the (10-12) Mn3Pt surface [P6_3/mmc, hexagonal] was studied in r²SCAN, where its surface formation energy equals 1.74 J/m2.
the (10-11) MgZn2-type TiZn2 surface was studied in PBEsol, where its surface formation energy equals 1.87 J/m2.
the (110) KHS3 surface [P2_1, monoclinic] was studied in r2SCAN+rVV10, where its surface formation energy equals 0.27 J/m2.
the (031) SrIr2In5 surface [Immm, orthorhombic] was studied in r²SCAN, where its surface formation energy equals 0.88 J/m2.
The (110) surface of Ba5Ru2O9(O2) [C2/c] was studied in r²SCAN, where its surface formation energy equals 0.79 J/m2.
the (011) C6N4 surface [P2_1/c, monoclinic] was studied in r2SCAN+D4, where its surface formation energy equals 0.13 J/m2.
the (201) SiI2Br surface [Pnma, orthorhombic] was studied in r2SCAN+rVV10, where its surface formation energy equals 0.11 J/m2.
the (10-11) TiPdGe surface [P-62m, hexagonal] was studied in r²SCAN, where its surface formation energy equals 1.70 J/m2.
the (121) Ag2BeSiSe4 surface [I-4, tetragonal] was studied in r²SCAN, where its surface formation energy equals 0.41 J/m2.
the (130) LaMg2Ni surface [Cmcm, orthorhombic] (non-spin-polarized) was studied in r2SCAN+rVV10, where its surface formation energy equals 1.08 J/m2.
Within r2SCAN+rVV10, the (010) TiAsTe surface [Immm, orthorhombic] is found to have a surface formation energy of 0.73 J/m2.
Within r2SCAN+rVV10, the (001) C22F14 surface [C2/m, monoclinic] is found to have a surface formation energy of 0.10 J/m2.
Within r2SCAN+rVV10, a (310) slab of Bi2O2(SO4) [C2/c, monoclinic] is found to have a surface formation energy of 0.69 J/m2.
Within r²SCAN, the (001) calcium ferrite-type SrIn2O4 surface is found to have a surface formation energy of 1.22 J/m2.
the (102) P4O3S6 surface [P2_1/m, monoclinic] was studied in r2SCAN+D4, where its surface formation energy equals 0.12 J/m2.
the (100) MgBeSi2As4 surface [I-4, tetragonal] was studied in r²SCAN, where its surface formation energy equals 0.78 J/m2.
A (100) slab of davidlloydite (Zn3(AsO4)2·4H2O) was studied in r2SCAN+rVV10, where its surface formation energy equals 0.58 J/m2.
Within r²SCAN, the (11-20) Sc2(CN2)3 surface [R-3c, rhombohedral] is found to have a surface formation energy of 0.67 J/m2.
Within r²SCAN, the (111) NdFe4Al8 surface [I4/mmm, tetragonal] is found to have a surface formation energy of 1.71 J/m2.
The (210) surface of half-Heusler ZrCoSb [F-43m] (no spin) was studied in r²SCAN, where its surface formation energy equals 2.03 J/m2.
Within r²SCAN, the (110) Ba2Ru2O7 surface [Fd-3m, cubic] is found to have a surface formation energy of 0.45 J/m2.
The (201) surface of ε-FeSi [P213] was studied in r²SCAN, where its surface formation energy equals 2.13 J/m2.
the (105) Fe4Pt surface [I4/mmm, tetragonal] was studied in r²SCAN, where its surface formation energy equals 2.17 J/m2.
Within r2SCAN+rVV10, the (33-1) Zn3SeS2 surface [Cc, monoclinic] is found to have a surface formation energy of 0.64 J/m2.